DFT results

## the reaction SiHN(CH3)2* → SiN(CH3)2* + H* on Mo(111)
RPBE//rev-vdW-DF2 results
remark: not checked against measurements
reaction energy relative to isolated adsorbed species, without coadsorbate interactions: -0.29 eV

## the reaction NH* + O* → OH* + N* on Ni(111)
harmonic transition-state theory on optB88-vdW//rev-vdW-DF2 results
remark: the same calculation in rev-vdW-DF2 missed its lab check on barriers
log10 of the forward rate coefficient in s⁻¹ per surface site at 200 °C, for unit coverages of the reactants: -2.5
log10 of the forward rate coefficient in s⁻¹ per surface site at 300 °C, for unit coverages of the reactants: 0.2
log10 of the forward rate coefficient in s⁻¹ per surface site at 400 °C, for unit coverages of the reactants: 2.2
lg(k_rev/s⁻¹) at 300 °C, site-normalised, unit coverages: 4.3